Formula & Case & Functional & Remark & Estimated residual outward kinetic energy of NH after escape, for a recoil energy of 11.86 eV [eV] & Estimated residual outward kinetic energy of NH after escape, for a recoil energy of 12.23 eV [eV] & Estimated residual outward kinetic energy of NH after escape, for a recoil energy of 13.31 eV [eV] \\
\hline
β-Si3N4(0001) with 6.0 Cl and 6.0 NH per nm² & recoil ejection of NH from the surface, 1.50 nm² cell, 0 K, initial velocity along the outward normal given to the whole NH unit, which is anchored by 2 N-Si bonds and whose N sits 1.88 Å below the top atom & r2SCAN molecular dynamics & not checked against measurements & 0.14 & 0.60 & 3.44 \\